Simulation summary

compound  theory  specific interfacial energy [J/m²]
platinum monobismuthide/α-Ga2O3(0001) contact  DFT-r2SCAN  1.28
vanadium monoboride/indium phosphide (001) contact  DFT-r2SCAN  1.50
BeCo/diamond(110) contact  DFT-r2SCAN  3.66
VNi3/InAlAs2(001) contact  DFT-r2SCAN  0.78